adsorbate-free Ru(0001), band of the C-O stretch of O bonded to C and Ru (one mode per cell) at the reacting site after the step CoCp(CO)2 → Co(C5H5)(CO)* + CO*, 1.0 nm² cell by GGA-PBEsol (remark: not checked against measurements; the product may have lower forms) → infrared intensity (per cell, field normal to the surface) 10 km/mol
α-cristobalite SiO2(101) with 4.9 single silanols per nm², band of the antisymmetric Si-O stretch of O bonded to two Si (one mode per cell) at the reacting site before the step O-SiMe3* + ZrCp(NMe2)3 → O-Zr(C5H5)(NMe2)2* + SiMe3(NMe2) (earlier: SiMe3(NMe2) binds at O-H and loses NMe2 as HNMe2), 1.6 nm² cell by GGA-PBEsol (remark: not checked against measurements) → infrared intensity (per cell, field normal to the surface) 300 km/mol
bare Mo(110), band of the skeletal bend at O bonded to C and two Mo (mixed with the Mo-O stretch of O bonded to C and two Mo; one mode per cell) at the reacting site after the step OMe* → H2C=O* + H* (earlier: OMe is adsorbed alone), 1.1 nm² cell by r2SCAN+rVV10 (remark: not checked against measurements; the product may have lower forms) → infrared intensity (per cell, field normal to the surface) 0.8 km/mol
saturated AlN(10-10) with one Al–OH bond per topmost Al and one N–H bond per topmost N, band of the O-H stretch of OH bonded to Al (one mode per cell) at the reacting site after the step O-H* + HfCl4 → O-HfCl3* + HCl, 0.9 nm² cell by GGA-PBEsol (remark: not checked against measurements; the product may have lower forms) → infrared intensity (per cell, field normal to the surface) 24 km/mol
adsorbate-free Ir(111), band of the C-H stretch of CH bonded to two C and Ir (the lower in wavenumber of 2 such; one mode per cell) at the reacting site after the step RuCp2 → Ru(C5H5)* + C5H5*, 1.0 nm² cell by r2SCAN+rVV10 (remark: not checked against measurements; the product may have lower forms) → infrared intensity (per cell, field normal to the surface) 1.0 km/mol
H/Si(110) (H-capped everywhere but the reacting site), band of the Ge-C stretch of CH3 bonded to Ge (one mode per cell) at the reacting site before the step CH3* + H* → CH4(g) (at two bonded surface atoms (Ge-CH3 and Ge-H)), 1.3 nm² cell by GGA-PBEsol (remark: not checked against measurements; rough, from few k-points) → infrared intensity (per cell, summed over both in-plane directions) 88 km/mol
β-Si<sub>3</sub>N<sub>4</sub>(0001) with 6.0 NH<sub>2</sub>/nm² and 6.0 NH/nm², band of the N-H stretch of hydrogen-bonded NH2 bonded to Hf and Si (one mode per cell) at the reacting site before the step N-HfCl(NH2)2* + NH3 → N-Hf(NH2)3* + HCl (earlier: HfCl4 binds at N-H and loses Cl as HCl, then NH3 replaces the grafted group's Cl with NH2, releasing HCl (twice)), 1.5 nm² cell by rev-vdW-DF2 (remark: not checked against measurements) → infrared intensity (per cell, field normal to the surface) 14 km/mol
amorphous InGaZnO<sub>4</sub> slab bearing 6.9 OH per square nanometer of surface, band of the bend of OH bonded to Ga (the lower in wavenumber of 2 such; one mode per cell) at the reacting site before the step O-H* + Si(OEt)4 → O-Si(OEt)3* + EtOH, 1.2 nm² cell by GGA-PBEsol (remark: not checked against measurements; one small patch, and a learned potential made the glass; rough, from few k-points) → infrared intensity (per cell, summed over both in-plane directions) 71 km/mol
Si<sub>0.5</sub>Ge<sub>0.5</sub>(100) with every dimer's Si capped by OH and its Ge by H, the OH groups on alternate sides of the row, band of the bend of OH bonded to Si (mixed with the Si-O stretch of OH bonded to Si; motion of the slab's own bonds; one mode per cell) at the reacting site after the step O-H* + Hf(NMe2)4 → O-Hf(NMe2)3* + HNMe2, 1.2 nm² cell by r2SCAN+rVV10 (remark: not checked against measurements; one random arrangement of the alloy; the product may have lower forms) → infrared intensity (per cell, field normal to the surface) 0.5 km/mol
hydroxylated m-HfO<sub>2</sub>(-111) (2.3 terminal OH and 2.3 μ-OH per nm²), band of the O-H stretch of hydrogen-bonded OH bonded to two Hf (one mode per cell) at the reacting site before the step OH* + MeSO3H → O3SMe* + H2O, 1.3 nm² cell by GGA-PBEsol (remark: not checked against measurements; rough, from few k-points) → infrared intensity (per cell, summed over both in-plane directions) 2500 km/mol
hydroxylated α-Al<sub>2</sub>O<sub>3</sub>(0001) with a bridging OH density of 15.3 nm⁻², band of the torsion of OH bonded to Hf (one mode per cell) at the reacting site before the step O-H* + O-Hf(OH)3* → (O)2Hf(OH)2* + H2O (earlier: HfCl4 binds at O-H and loses Cl as HCl, then H2O replaces the grafted group's Cl with OH, releasing HCl (three times)), 1.4 nm² cell by GGA-PBEsol (remark: not checked against measurements; less sure, as it couples to atoms that were held; rough, from few k-points) → infrared intensity (per cell, summed over both in-plane directions) 110 km/mol